{"formula": "Ba2SnS4", "sg": "P21/c", "xc": "r2SCAN+rVV10", "elastic constant (C46) [GPa]": -1.7}
{"formula": "MnTi(BO3)2", "sg": "R-3", "xc": "r2SCAN+U", "elastic constant (C15) [GPa]": 0.4}
{"formula": "Y4IrSn3", "sg": "Pmm2", "xc": "r2SCAN meta-GGA", "elastic constant (C11) [GPa]": 104, "elastic constant (C12) [GPa]": 67.4, "elastic constant (C13) [GPa]": 50.7, "elastic constant (C22) [GPa]": 105, "elastic constant (C23) [GPa]": 45.1, "elastic constant (C33) [GPa]": 146}
{"formula": "Mg2ZrZn6", "sg": "P6/mmm", "xc": "r2SCAN meta-GGA", "elastic constant (C11) [GPa]": 159, "elastic constant (C12) [GPa]": 53.7, "elastic constant (C13) [GPa]": 48.3, "elastic constant (C33) [GPa]": 109, "elastic constant (C44) [GPa]": 28.8}
{"formula": "YbRe3O12", "sg": "P63/m", "xc": "r2SCAN meta-GGA", "elastic constant (C11) [GPa]": 34.4, "elastic constant (C12) [GPa]": 19.6, "elastic constant (C13) [GPa]": 23.2, "elastic constant (C33) [GPa]": 66.8, "elastic constant (C44) [GPa]": 8.4}
{"formula": "Mg4RhPd", "sg": "P4/mmm", "xc": "r2SCAN meta-GGA", "elastic constant (C11) [GPa]": 130, "elastic constant (C12) [GPa]": 60.2, "elastic constant (C13) [GPa]": 53.2, "elastic constant (C33) [GPa]": 68.0, "elastic constant (C44) [GPa]": 62.7, "elastic constant (C66) [GPa]": 55.9}
{"formula": "CuC4ONH7Cl", "sg": "C2/m", "xc": "r2SCAN+rVV10", "elastic constant (C11) [GPa]": 18.6, "elastic constant (C12) [GPa]": 10.8, "elastic constant (C13) [GPa]": 15.6, "elastic constant (C22) [GPa]": 16.9, "elastic constant (C23) [GPa]": 9.1, "elastic constant (C33) [GPa]": 29.2}
{"formula": "nickel(II) hexafluoroantimonate (NiSb2F12)", "sg": "P-1", "xc": "r2SCAN+U+rVV10", "elastic constant (C44) [GPa]": 22.8, "elastic constant (C55) [GPa]": 24.7, "elastic constant (C66) [GPa]": 21.2, "elastic constant (C14) [GPa]": -5.4, "elastic constant (C15) [GPa]": -3.0, "elastic constant (C16) [GPa]": 1.7}
{"formula": "Sc3Rh4Si4", "sg": "Immm", "xc": "r2SCAN meta-GGA", "elastic constant (C44) [GPa]": 64.4, "elastic constant (C55) [GPa]": 84.4, "elastic constant (C66) [GPa]": 96.1}
{"formula": "Hg2Br3F", "sg": "C2/m", "xc": "r2SCAN+rVV10", "elastic constant (C11) [GPa]": 21.3, "elastic constant (C12) [GPa]": 10.1, "elastic constant (C13) [GPa]": 8.7, "elastic constant (C22) [GPa]": 18.2, "elastic constant (C23) [GPa]": 9.4, "elastic constant (C33) [GPa]": 20.8}
{"formula": "Sc3Zr3TiN8", "sg": "R-3m", "xc": "r2SCAN meta-GGA", "elastic constant (C11) [GPa]": 454, "elastic constant (C12) [GPa]": 114, "elastic constant (C13) [GPa]": 108, "elastic constant (C33) [GPa]": 401, "elastic constant (C44) [GPa]": 155, "elastic constant (C14) [GPa]": -4.7}
{"formula": "Sr2RhGe", "sg": "R3m", "xc": "r2SCAN+rVV10", "elastic constant (C11) [GPa]": 69.7, "elastic constant (C12) [GPa]": 39.6, "elastic constant (C13) [GPa]": 9.9, "elastic constant (C33) [GPa]": 38.4, "elastic constant (C44) [GPa]": 3.8, "elastic constant (C14) [GPa]": 1.6}
{"formula": "WAlGe", "sg": "Fdd2", "xc": "r2SCAN meta-GGA", "elastic constant (C44) [GPa]": 63.7, "elastic constant (C55) [GPa]": 123, "elastic constant (C66) [GPa]": 102}
{"formula": "Co5RhO8", "sg": "R-3m", "xc": "r2SCAN+U", "elastic constant (C11) [GPa]": 316, "elastic constant (C12) [GPa]": 138, "elastic constant (C13) [GPa]": 150, "elastic constant (C33) [GPa]": 372, "elastic constant (C44) [GPa]": 71.6, "elastic constant (C14) [GPa]": 20.2}
{"formula": "Sc2RhSn6", "sg": "Cmmm", "xc": "r2SCAN meta-GGA", "elastic constant (C44) [GPa]": 38.7, "elastic constant (C55) [GPa]": 48.6, "elastic constant (C66) [GPa]": 41.7}
{"formula": "ytterbium orthoaluminate (YbAlO3)", "sg": "Pnma", "xc": "r2SCAN meta-GGA", "elastic constant (C11) [GPa]": 332, "elastic constant (C12) [GPa]": 156, "elastic constant (C13) [GPa]": 134, "elastic constant (C22) [GPa]": 368, "elastic constant (C23) [GPa]": 147, "elastic constant (C33) [GPa]": 384}